First-principles data

[LAK] Ga4N3P (P3m1, #156): density of states within about 0.2 eV of the Fermi level = 0.046 states/eV per atom
[DFT (r2SCAN)] VSSe (P6_3mc, #186): density of states within about 0.2 eV of the Fermi level = 0.176 states/eV per atom, spin polarisation near the Fermi level = -30.67 %, largest spin moment on one atom = 0.940 μB
[DFT (PBEsol)] GeNb3C3Sn (Pm, #6): density of states within about 0.2 eV of the Fermi level = 0.383 states/eV per atom
[DFT (PBEsol)] anti-CdI2-type Ta2C, -1% isotropic strain within the (0001) plane: density of states within about 0.2 eV of the Fermi level = 0.228 states/eV per atom, mean Fermi velocity = 4.318 10⁵ m/s, energy relative to the unstrained cell = 5.450 meV/atom, mean in-plane stress, positive in tension = -6.018 GPa
[LAK] InWO3 (Pm-3m, #221) (remark: doubtful): density of states within about 0.2 eV of the Fermi level = 0.235 states/eV per atom
[DFT (PBEsol)] ordered NiGe0.25Si0.75 (R3, #146), +0.5% isotropic strain within the (0001) plane: density of states within about 0.2 eV of the Fermi level = 0.358 states/eV per atom
[WC] TiYAl2O6 (P4/mmm), at 20 GPa: density of states within about 0.2 eV of the Fermi level = 0.245 states/eV per atom, spin polarisation near the Fermi level = 99.39 %, largest spin moment on one atom = 0.992 μB
[WC] RuNi3Si4 (Pm): density of states within about 0.2 eV of the Fermi level = 0.223 states/eV per atom
[r2SCAN+rVV10] VPtTe4 (P2/m, #10), under 4 GPa pressure: density of states within about 0.2 eV of the Fermi level = 0.411 states/eV per atom, spin polarisation near the Fermi level = 24.95 %, largest spin moment on one atom = 1.820 μB
[DFT (r2SCAN)] LiZr2S4 (C2/m, #12), -3.6% biaxial (100) strain at constant perpendicular cell length: density of states within about 0.2 eV of the Fermi level = 0.281 states/eV per atom, energy relative to the unstrained cell = 31.62 meV/atom, mean in-plane stress, positive in tension = -7.341 GPa
[DFT (r2SCAN)] Re6IrPd (P-6m2), on the lattice of Mn6IrPd: density of states within about 0.2 eV of the Fermi level = 0.403 states/eV per atom
[DFT (LDA)] WGeSi (Cm, #8), under uniaxial strain of +3% in the [010] direction, other dimensions fixed (remark: doubtful): density of states within about 0.2 eV of the Fermi level = 0.154 states/eV per atom
[DFT (r2SCAN)] In2O2Te (I4/mmm, #139), fixed Bi2O2Te cell: density of states within about 0.2 eV of the Fermi level = 0.341 states/eV per atom
[DFT (PBE)] Ta2Ru2IrCo3 (C2/m), -0.75% biaxial strain in the (001) plane: density of states within about 0.2 eV of the Fermi level = 0.942 states/eV per atom
[WC] Pd2Ge (P63/mmc), at 2.5 GPa: density of states within about 0.2 eV of the Fermi level = 0.502 states/eV per atom
[DFT (PBEsol)] VPd3Ni2SiGe2 (Pm, #6), -2.4% isotropic strain within the (001) plane: density of states within about 0.2 eV of the Fermi level = 0.651 states/eV per atom, spin polarisation near the Fermi level = -12.24 %, largest spin moment on one atom = 0.930 μB, energy relative to the unstrained cell = 8.687 meV/atom, mean in-plane stress, positive in tension = -4.539 GPa
[AM05] TaNbC2 (R-3m): density of states within about 0.2 eV of the Fermi level = 0.333 states/eV per atom, mean Fermi velocity = 7.493 10⁵ m/s
[DFT (r2SCAN)] CeLaTe6, sheet (remark: doubtful): density of states within about 0.2 eV of the Fermi level = 0.330 states/eV per atom, spin polarisation near the Fermi level = 43.78 %, largest spin moment on one atom = 0.874 μB
[DFT (LDA)] Ga4O (P-43m, #215), fixed Ga4N cell: density of states within about 0.2 eV of the Fermi level = 0.501 states/eV per atom
[WC] ZrTi2PdSi4 (Pm): density of states within about 0.2 eV of the Fermi level = 0.612 states/eV per atom
[LAK] HfCrNbN3 (I4mm, #107), fixed HfTiNbN3 cell: density of states within about 0.2 eV of the Fermi level = 0.340 states/eV per atom, spin polarisation near the Fermi level = 4.99 %, largest spin moment on one atom = 2.988 μB
[DFT (PBEsol)] rock salt TmSb (remark: doubtful: the run may have ended in a false, metastable or unconverged electronic or spin state): density of states within about 0.2 eV of the Fermi level = 6.301 states/eV per atom, mean Fermi velocity = 0.639 10⁵ m/s, spin polarisation near the Fermi level = -91.59 %, largest spin moment on one atom = 1.428 μB
[r2SCAN+rVV10] NbHfS4 (P-3m1): density of states within about 0.2 eV of the Fermi level = 0.375 states/eV per atom
[DFT (LDA)] MnCoSn (P6_3/mmc, #194): density of states within about 0.2 eV of the Fermi level = 0.818 states/eV per atom, spin polarisation near the Fermi level = -16.83 %, largest spin moment on one atom = 2.752 μB